Simulation summary

Crystal	Symmetry	System	Method	Remark	Surface energy per unit area [J/m^2]
Na2Ba3Sr3Ca2B6N12(101)	P-1	-	DFT-r2SCAN	may be polar	1.14
Ta4Ni20Po3TeSe4(001)	Amm2	NSP calculation	r²SCAN+rVV10	-	0.28
Se5S(20-1)	C2	-	r²SCAN+rVV10	-	0.22
RbYSeS(0001)	R3m	-	r²SCAN+rVV10	-	0.62
Sr2Cu2ThS5(100)	C2/m	-	DFT-r2SCAN	-	0.51
Sr3AgAsO6(01-12)	R-3c	-	DFT-r2SCAN	may be polar	1.07
ZnFe3Ga28N32	P3m1	(10-10) surface	DFT-PBEsol	-	1.61
Zr5Pt2In4(100)	Pnnm	-	DFT-r2SCAN	-	1.59
Cu3Hg4Ga	P4/mmm	(001) surface	DFT-r2SCAN	perhaps lowered by a distortion	0.38
Ge2WO2F6(010)	Pc	-	r²SCAN+rVV10	perhaps lowered by a distortion	0.40
TaNb11Si11B	P1	(203) surface	DFT-r2SCAN	-	1.51
NaLa4Rh6Ga6(110)	Im-3m	-	DFT-r2SCAN	-	1.19